First-principles data

hexagonal tin ditelluride (SnTe$_{2}$) in P6$_{3}$mc (ε$_{biax}$ = -3% in the (0001) plane) was studied in SCAN, where its calculated band gap equals 0.00 eV.
tetragonal BaSe$_{2}$S in P-42$_{1}$m was studied in r2SCAN+D4, where its mean electron mass equals 0.51 electron masses.
Within r2SCAN+rVV10, tetragonal ScMn$_{2}$Al$_{4}$ in I4/mmm (same cell size and shape as ScMn$_{2}$Ga$_{4}$) is found to have a calculated band gap of 0.00 eV.
tetragonal Hf$_{4}$CB in I4$_{1}$md (same cell size and shape as Hf$_{4}$CN) was studied in r2SCAN+rVV10, where its density of states within about 0.4 eV of the Fermi level equals 0.662 states/eV per atom.
cubic MgScPdNi in F-43m was studied in r²SCAN, where its calculated band gap equals 0.00 eV.
tetragonal Ir$_{5}$Ni in P4/mmm (same cell size and shape as Ir$_{5}$Pt) was studied in r²SCAN, where its calculated band gap equals 0.00 eV.
Within vdW-DF-C09, rhombohedral In$_{4}$C$_{3}$ in R-3m (remark: doubtful: it includes the strain energy of another functional's geometry) is found to have an energy of formation of 1.00 eV per atom.
Within PBEsol, monoclinic Y$_{6}$As$_{2}$P$_{3}$Te in C2/m is found to have an energy of formation of -1.64 eV per atom.
hexagonal Hf$_{3}$Zr$_{3}$PtSb$_{2}$ in P-62m was studied in HSE03+SOC, where its calculated band gap equals 0.00 eV.
monoclinic Y$_{4}$SiO$_{8}$ in C2/m was studied in PBEsol, where its mean electron mass equals 0.56 electron masses.
hexagonal Hf$_{4}$MgN$_{2}$Te in P-6m2 was studied in MS0, where its volume equals 16.8 Å³ per atom.
Within r²SCAN, SnCl2F in I4/mmm is found to have a volume of 29.6 Å³ per atom.
tetragonal CdGeS$_{2}$ in P4/mmm (same cell size and shape as MgGeS$_{2}$) was studied in GAM, where its elastic constant C33 equals 164.5 GPa, its elastic constant C44 equals 33.70 GPa, its Poisson's ratio (Hill average) equals 0.281, its longitudinal speed of sound in a polycrystal equals 5.148 km/s, its transverse speed of sound in a polycrystal equals 2.839 km/s and its elastic Debye temperature equals 348.5 K.
tetragonal MgSc$_{2}$Ir in P4/mmm (ε$_{biax}$ = +0.5% in the (110) plane) was studied in HSE06, where its calculated band gap equals 0.00 eV.
Within PBEsol+DMFT, tetragonal Sc$_{2}$NiGa in P4/mmm is found to have a largest lasting moment of a d shell in the paramagnet of 0.097 μB, a largest instantaneous moment of a d shell of 1.032 μB and a mass enhancement of the quasiparticles of 1.139.
monoclinic C$_{3}$H$_{5}$N$_{3}$O$_{4}$ in Cc was studied in DD-r2SCANH, where its calculated smallest direct gap equals 7.440 eV.